In2SeS (space group P21/m) was studied in r²SCAN, where its electron effective mass equals 0.15 electron masses.

Within GGA-PBEsol, Ba2GaFe3O8 (space group P3, no. 143) (remark: not the ground state) is found to have a volume of 16.0 Å³ per atom.

Within r²SCAN, Zn2InSb2 (space group Fmm2, no. 42) is found to have a density of 6.309 g/cm³, a mean distance to the nearest neighbour of 2.720 Å, a lattice constant a of 10.83 Å, a lattice constant b of 12.64 Å, a lattice constant c of 7.521 Å and a shortest distance from In to another atom of 3.112 Å.

Within RPA@r2SCAN, silver indium selenide (space group P4/mmm, no. 123) is found to have an energy relative to the R-3m order of 98.95 meV/atom.